formula & system & theory & remark & result \\
\hline
(0001)-oriented beta-Si3N4 with surface concentrations of 6.0 NH2/nm2 and 6.0 NH/nm2 & reaction N-H* + AlH3(NMe3) → N-AlH2(NMe3)* + H2 (first ligand exchange), 1.50 nm² cell & HSE06-D3(BJ)//r²SCAN+rVV10 & r2SCAN+rVV10 missed its lab check on barriers & activation energy Ea measured from the adsorbed state 1.13 eV; E(TS) − E(separated reactants) 0.24 eV; reverse activation energy relative to the adsorbed products 1.41 eV \\
Y,Nb-codoped polar orthorhombic HfO2 (Pca2₁) with 6.25% Y and 6.25% Nb on the cation sites & (001) film at 0% biaxial strain, one quasi-random Hf28Y2Nb2O64 cell, lowest unconstrained path found for polarization reversal in 32 formula units & DFT-LDA & not checked against measurements & energy barrier to polarisation reversal, ΔEb 39.0 meV per formula unit \\
HI adsorbed on Si-terminated tetragonal MoSi2(112) precovered with 6.5 I per nm² & 1.24 nm² cell & RPBE//rev-vdW-DF2 & the same calculation in rev-vdW-DF2 missed its lab check on clean surfaces; the surface itself rearranges; an adsorbed state may be short-lived; the layer has a lower arrangement that the search missed & shift in adsorption energy vs. the clean surface (positive if weaker) 0.01 eV \\
uncoated rutile-phase TiO2(110) & ordered monolayer of the phosphonic acid C6H6F9O3P (R-PO(OH)2 → RPO3H* + H*, R = 1H,1H,2H,2H-perfluorohexyl, H* on a surface anion), 3.49 molecules per nm², 2 per cell & optB88-vdW on rev-vdW-DF2 geometries & this kind of calculation missed its lab check; sensitive to the slab's thickness; such changes were mostly too negative; protons moved, so the layer isn't quite the equation's product & WF shift vs. uncoated substrate (flat-band vacuum-level step) 0.11 eV \\
surface reaction BF* + H* → HF* + B* on the Ir(100) surface & - & RPBE//rev-vdW-DF2 & not checked against measurements & ΔE of reaction with adsorbates at infinite separation 1.49 eV \\
InAs:Zr (F-43m, N_Zr = 5.6×10²⁰ cm⁻³, 3.12% of In sites) & periodic array of neutral dopants, at the undoped r2SCAN+rVV10 lattice, site symmetry 222, no spin-orbit coupling & TASK on r²SCAN geometries & not checked against measurements; another form is close in energy, and other methods may prefer it; dopant states pin the Fermi level, so the carrier count is an estimate & average energy of the spin-minority Zr d-derived level within the conduction band, referenced to the valence-band maximum 2.50 eV; lowest energy of the minority-spin Zr d-like level lying in the conduction band, measured from the valence-band maximum 2.17 eV; top of the minority-spin Zr d level in the conduction band above the valence band edge 3.02 eV; electron filling of the minority-spin zirconium d level within the conduction band 0.0 %; fraction on the zirconium atom of the minority-spin Zr d level in the conduction band 40 % \\
amorphous In–La mixed oxide, In:La = 5:1 in at.% & - & HSE06 hybrid DFT & a learned potential made the glass; not checked against measurements & fraction of the lowest unoccupied orbital localized on In 41 %; fraction of the lowest unoccupied orbital localized on La 3 %; fraction of the lowest unoccupied orbital localized on O 56 % \\
bare (110) face of GaAs & surface Ga atom (bonded to 3 As, and to Cl of the adsorbate; 0.4 Å below the adsorbate-free surface's top heavy atom; one of 2 alike) beside intact adsorbed TiCl4, coverage 0.74 per nm² & PBEsol ΔSCF on r²SCAN+rVV10 geometries & its lab check passed, but had no case like this; its calibration, in a metal, may not carry over & Ga 2p3/2 core-level binding energy (CLBE, from the surface's pre-adsorption vacuum level, aligned to one measured peak) 1121.96 eV \\